DFT results

Within RPBE, wurtzite beryllium telluride (under biaxial strain of +1.5% in the (0001) plane, other dimensions fixed) is found to have a strain energy Es of 3.850 meV per atom and an average in-plane stress (tensile positive) of 1.937 GPa.
SnGeSi2O8 in Pm, No. 6 (under biaxial strain of +2% in the (010) plane) was studied in SevenNet-0 (machine-learned potential), where its strain energy Es equals 8.799 meV per atom and its average in-plane stress (tensile positive) equals 7.110 GPa.
cuprite (cuprous oxide) (ε_[111] = +2%, uniaxial) was studied in PET-OMat-S (machine-learned potential), where its strain energy Es equals -0.575 meV per atom and its uniaxial stress (tension positive) equals -1.049 GPa.
Ni4Si3Ge in Pm (+3% uniaxial strain along [100]) was studied in PET-MAD-S 1.6 (machine-learned potential), where its strain energy Es equals 3.861 meV per atom and its uniaxial stress (tension positive) equals 3.277 GPa.
hcp thulium (under biaxial strain of +3% in the (0001) plane) was studied in CHGNet 0.3.0 (machine-learned potential), where its strain energy Es equals 10.99 meV per atom and its average in-plane stress (tensile positive) equals 1.880 GPa.
Within PET-OMAD-S (machine-learned potential), ordered Mg0.5Zn0.5O in P4/mmm, No. 123 (ε_[100] = +1%, uniaxial) is found to have a strain energy Es of 0.805 meV per atom and a uniaxial stress (tension positive) of 2.637 GPa.
Within MACE-MPA-0+D3(BJ) (machine-learned potential), an atomically thin sheet of Bi3SbSe6 (in-plane uniaxial ε = +2%, ⊥ shortest lattice translation) is found to have a strain energy Es of 1.659 meV per atom and a 2D uniaxial stress σ (positive in tension) of 0.910 N/m.
indium oxide (In2O3) in C2/m, No. 12 (+1% uniaxial deformation along [001], cell otherwise fixed) was studied in GGA-PBEsol, where its strain energy Es equals 0.663 meV per atom and its uniaxial stress (tension positive) equals 2.032 GPa.
Ba3HfZr2O9 in Cmmm (+0.5% biaxial strain in the (001) plane) was studied in PET-OMAD-S (machine-learned potential), where its strain energy Es equals 0.772 meV per atom and its average in-plane stress (tensile positive) equals 1.694 GPa.
Within CHGNet 0.3.0 (machine-learned potential), Ni2GeO4 in Fd-3m (+0.75% biaxial strain in the (001) plane) is found to have a strain energy Es of 0.526 meV per atom and an average in-plane stress (tensile positive) of 1.171 GPa.
Within revPBE+D3(BJ), cadmium chloride (CdCl2) in R-3m, No. 166 (under biaxial strain of +3% in the (0001) plane, other dimensions fixed) is found to have a strain energy Es of 10.26 meV per atom and an average in-plane stress (tensile positive) of 2.098 GPa.
Within MACE-MPA-0 (machine-learned potential), GeWO5 in Pmma (+1.5% uniaxial strain along [100]) is found to have a strain energy Es of 1.753 meV per atom and a uniaxial stress (tension positive) of 3.267 GPa.